DFT results

tetragonal SnAuNi (space group I4/mmm) (uniaxial [100] strain of -0.75%) was studied in SCAN+rVV10, where its computed band gap equals 0.0 eV.
tetragonal CuTiHf (space group P4/nmm) was studied in vdW-DF2, where its computed band gap equals 0.0 eV.
orthorhombic Ni2P2Sm (space group Fmmm, No. 69) (biaxially strained by +1% in the (001) plane) was studied in DFT (PBEsol), where its computed band gap equals 0.0 eV.
Within PBEsol+SOC, tetragonal Ni$_{8}$B$_{3}$C (space group P422) is found to have a computed band gap of 0.0 eV.
Within DFT (LDA), Ba2SnS3 (space group P-3m1) is found to have a computed band gap of 1.3 eV.
Within PBE0-1/3, α-SnS (space group Pnma) (pressure: 4.5 GPa) is found to have a computed band gap of 1.8 eV. When SnS (orthorhombic, Pnma) at ambient pressure is measured, the band gap is 1.09 eV (300 K, direct).
Within LDA+U, hexagonal ScKPo$_{2}$ (space group P6$_{3}$/mmc) is found to have a computed band gap of 0.4 eV.
orthorhombic NiSi (space group Pnma) (uniaxial [001] strain of -2%) was studied in hybrid DFT (HSE06), where its computed band gap equals 0.0 eV. Experiment gives unstrained NiSi (Pnma) a band gap of 0 eV (metallic, no gap).
rhombohedral Pt$_{3}$Co (space group R$\bar{3}$m) was studied in hybrid DFT (HSE06), where its computed band gap equals 0.0 eV.
Within HSE03, orthorhombic TaNaO$_{3}$ (space group Cmmm) is found to have a computed band gap of 3.5 eV. Measurements on TaNaO3 (orthorhombic perovskite, Pnma) find a band gap of 4.0 eV.
Within HSE12, hexagonal SnTe$_{2}$ (space group P6$_{3}$/mmc) (lattice parameters set to TiTe$_{2}$ values) is found to have a computed band gap of 0.0 eV.
MgPbSn2Te4 (space group P2/m) (+4.5% biaxial strain in the (001) plane) was studied in DFT (LDA), where its computed band gap equals 0.0 eV.
rhombohedral ordered Cd$_{0.2}$Zn$_{0.8}$S$_{0.6}$Te$_{0.4}$ (space group R3m) (pressure: 2 GPa) was studied in vdW-DF-cx, where its computed band gap equals 0.3 eV.
Within hybrid DFT (HSE06), hexagonal ordered RbAgSe$_{0.5}$Te$_{0.5}$ (space group P$\bar{6}$m2) (biaxially strained by -2% in the (10$\bar{1}$0) plane) is found to have a computed band gap of 0.7 eV.
Within HSE12, orthorhombic Al$_{4}$AuPt$_{5}$Ca$_{2}$ (space group Cmmm) (uniaxial [001] strain of +0.75%) is found to have a computed band gap of 0.0 eV.
Within DFT (LDA), Li2LaS3 (space group P-3m1) is found to have a computed band gap of 0.0 eV.